Simulation summary

According to r²SCAN on HSE06 geometries, Si on Zr's site next to Si on Zr's site in monoclinic ZrO2 (P21/c) (charge +1, spin 1/2, about C1 symmetry, nucleus: Zr with 7 O at 2.05 to 2.26 Å, 2.21 Å from the atom with the most spin) (remark: the isotropic part is numerically unsure by about 3 MHz; the isotropic part lacks core polarization; in a test radical the isotropic part was over 25% off the all-electron value) has an isotropic ⁹¹Zr hyperfine coupling a of 10.1 MHz.